Q: What does rSCAN give for CrRh4 (I4/m)?
A: The magnetic moment per atom is 0.35 μ_B/atom.

Q: What does r²SCAN give for Ta2W2Co (I4/mmm) (keeping the Ta2W2Ru lattice)?
A: The magnetic moment per atom is 0.35 μ_B/atom.

Q: What does TASK give for NpTe (Fm-3m)?
A: The magnetic moment per atom is 2.43 μ_B/atom.

Q: What does rMS-RPBEl give for Mn2NbVO8 (P2/m)?
A: The magnetic moment per atom is 0.63 μ_B/atom.

Q: What does MS-B86bl give for CrMn2Pt (Fm-3m) (remark: doubtful)?
A: The magnetic moment per atom is 1.29 μ_B/atom.

Task: estimate the TM result for Mg2NiO3 (Immm).
Answer: magnetic moment per atom 0.00 μ_B/atom

Task: estimate the r²SCANh result for hexagonal Rb2MnF6 (FM ordering).
Answer: magnetic moment per atom 0.33 μ_B/atom

Task: estimate the LDA result for RuCoPbO6 (P312).
Answer: magnetic moment per atom 0.00 μ_B/atom

Q: What does MGGAC give for Sr2VS4 (I4/mmm)?
A: The magnetic moment per atom is 0.14 μ_B/atom.

Q: What does PBEsol give for TiTaV2O6 (R3)?
A: The magnetic moment per atom is 0.36 μ_B/atom.

Q: What does r²SCAN give for UIr3B2 (P6/mmm)?
A: The magnetic moment per atom is 0.35 μ_B/atom.

Q: What does r²SCAN+rVV10 give for Fe7Pb7F34 (C2/m) (remark: not the ground state)?
A: The magnetic moment per atom is 0.71 μ_B/atom.

Task: estimate the r²SCAN result for MnAu5 (Pmmn) (biaxially strained by +2.4% in the (100) plane).
Answer: magnetic moment per atom 0.74 μ_B/atom

Q: What does AM05 give for rock-salt AmP?
A: The magnetic moment per atom is 3.00 μ_B/atom.

Q: What does rMS-RPBEl give for Mn2FeGe (P4/mmm)?
A: The magnetic moment per atom is 1.52 μ_B/atom.

Task: estimate the HSE06 result for CoNi2Cu3Al6 (Pm) (+4.5% biaxial strain parallel to (001), zero out-of-plane strain).
Answer: magnetic moment per atom 0.09 μ_B/atom

Q: What does r²SCAN give for MgReS4 (Cmmm)?
A: The magnetic moment per atom is 0.15 μ_B/atom.

Task: estimate the r²SCAN+rVV10 result for Fe6NO (R-3).
Answer: magnetic moment per atom 2.19 μ_B/atom

Task: estimate the LAK result for Cu2FeAlO4 (P-3m1).
Answer: magnetic moment per atom 0.62 μ_B/atom

Q: What does LDA give for Fe2CoB2 (P4/mbm) (remark: doubtful: it relaxed to a cell whose proportions differ from the given one's by over 8%)?
A: The magnetic moment per atom is 0.03 μ_B/atom.

Task: estimate the r²SCAN result for Sc3Cu4 (I4/mmm) (biaxially strained by +1.6% in the (001) plane).
Answer: magnetic moment per atom 0.15 μ_B/atom

Q: What does PBEsol give for NbAlCo (P63/mmc) (keeping the NbRuCo lattice)?
A: The magnetic moment per atom is 0.00 μ_B/atom.

Q: What does LDA+U give for FeCuSb2O6 (R3)?
A: The magnetic moment per atom is 0.50 μ_B/atom.

Q: What does LDA give for MnZn2Al6 (P-62c)?
A: The magnetic moment per atom is 0.00 μ_B/atom.

Q: What does HSE06 give for Gd2Mn2O7 (C2/m)?
A: The magnetic moment per atom is 1.82 μ_B/atom.

Q: What does HSE06 give for PuGe2 (C2/c) (ε_[001] = +2.25%, uniaxial)?
A: The magnetic moment per atom is 0.00 μ_B/atom.

Q: What does PBEsol give for L12 Fe3Ga (Pm-3m) (ε_[111] = +1.5%, uniaxial)?
A: The magnetic moment per atom is 1.72 μ_B/atom.

Task: estimate the BEEF-vdW result for Fe2Pt7 (P-31m).
Answer: magnetic moment per atom 0.96 μ_B/atom

Q: What does WC give for TiAg (Pm-3m) (keeping the TiRu lattice) (remark: doubtful)?
A: The magnetic moment per atom is 0.32 μ_B/atom.

Q: What does LDA give for ZrMn4In (F-43m) (up-up-down-down antiferromagnetic order) (remark: doubtful)?
A: The magnetic moment per atom is 0.00 μ_B/atom.

Q: What does TM give for Nb2RuIrO8 (Imm2) (+1.5% biaxial strain parallel to (001), zero out-of-plane strain)?
A: The magnetic moment per atom is 0.08 μ_B/atom.

Q: What does PBEsol give for MnPdNiGa (I-4m2) (biaxially strained by -1% in the (001) plane)?
A: The magnetic moment per atom is 1.00 μ_B/atom.